Task: estimate the r²SCAN shifted to the HSE06 gap result for Na3Cr3TiS8 in R-3m.
Answer: long-wavelength index of refraction 2.73, high-frequency dielectric constant ε∞ 7.46, index of refraction at 589 nm 2.73, static electronic birefringence 0.468, optical birefringence at 589 nm 0.260 and direct absorption onset at α = 1 μm⁻¹ 1.80 eV

Q: What does r2SCAN give for ScCrIr2Sb2 in Pmn21?
A: The atomic volume is 19.8 Å³/atom.

Q: What does r2SCAN give for TiMnSi in P-62m?
A: The imaginary part of the interband dielectric function at 3 eV is 15 and the imaginary part of the interband dielectric function at 5 eV is 7.7.

Q: What does r2SCAN give for Au2GaAl3 in P-4m2?
A: The imaginary part of the interband dielectric function at 0.5 eV is 34, the imaginary part of the interband dielectric function at 0.75 eV is 11, the imaginary part of the interband dielectric function at 1 eV is 5.4, the imaginary part of the interband dielectric function at 1.25 eV is 3.4, the imaginary part of the interband dielectric function at 1.5 eV is 3.1 and the imaginary part of the interband dielectric function at 2 eV is 4.0.

Q: What does r²SCAN shifted to the HSE06 gap give for K2ZrAs2O8 in P-3, No. 147?
A: The long-wavelength index of refraction is 1.64, the high-frequency dielectric constant ε∞ is 2.70, the index of refraction at 589 nm is 1.66, the static electronic birefringence is 0.004, the optical birefringence at 589 nm is 0.004 and the Abbe value is 46.

Task: estimate the r2SCAN result for PtIrFe6 in P4/mmm, No. 123.
Answer: lightness (L*) 79, color coordinate a* 2, b* 2 and CIELAB chroma C* 3

Task: estimate the r2SCAN result for AlCo6Si in P4/mmm, No. 123.
Answer: Fermi-level DOS projected onto Co 3d orbitals (per eV per Co atom) 0.42, Fermi-level DOS projected onto Al 3p orbitals (per eV per Al atom) 0.21 and Fermi-level DOS projected onto Si 3p orbitals (per eV per Si atom) 0.22

Task: estimate the r2SCAN result for AlGa2La3 in P4/mmm, No. 123.
Answer: luminous transmittance of a 10 nm thick film 17 %, spectral extent of optical hyperbolicity 0.00 eV and average interband contribution to Im(ε) in the 800–2500 nm range 38

Task: estimate the r2SCAN result for Sc4AuC2Sb in P-6m2.
Answer: modulus of rigidity 55.7 GPa, E 143 GPa, transverse contraction ratio 0.28, theoretical density 6.24 g cm⁻³, bulk modulus B 109 GPa and universal anisotropy factor AU 0.04

Task: estimate the r2SCAN result for Pt8CuGa2 in C2/m.
Answer: (ρλ)_max (worst transport axis) 16.2 ×10⁻¹⁶ Ω m²

Task: estimate the r2SCAN result for RaPbZrTiO6 in P4mm.
Answer: Pb 6s orbital occupancy per atom 1.8, DOS-weighted average of E − E_VBM over occupied Pb 6s states -6.01 eV, Pb 6p orbital occupancy per atom 0.9, DOS-weighted average of E − E_VBM over occupied Pb 6p states -3.30 eV, Zr 4d orbital occupancy per atom 1.9 and DOS-weighted average of E − E_VBM over occupied Zr 4d states -3.03 eV

Q: What does r2SCAN give for ZnCa2AsN in P21/m, No. 11?
A: The me* is 0.93 m₀.

Q: What does r²SCAN+rVV10 give for ZrSe2Br2 in C2/m, No. 12?
A: The hull distance is 0.0 meV atom⁻¹, the cohesive energy Ec is 4.17 eV per atom and the theoretical density is 4.94 g cm⁻³.

Q: What does r²SCAN+rVV10 give for PbN2Cl2 in C2/m?
A: The average atomic basin volume of lead from Bader analysis is 24.4 Å3, the average atomic basin volume of nitrogen from Bader analysis is 19.0 Å3 and the average atomic basin volume of chlorine from Bader analysis is 33.6 Å3.

Task: estimate the r2SCAN result for Sr2BaTeO6 in P21/c, No. 14.
Answer: electron effective mass along the b axis 0.47 m₀, me* at 3° from a 0.51 m₀ and me* at 3° from the ab-plane normal 0.55 m₀

Task: estimate the r2SCAN result for GaCrTa in Imma, No. 74.
Answer: largest local spin moment inside an integration sphere 2.24 μ_B and min E(other magnetic orders) − min E(altermagnetic orders) -115 meV per magnetic atom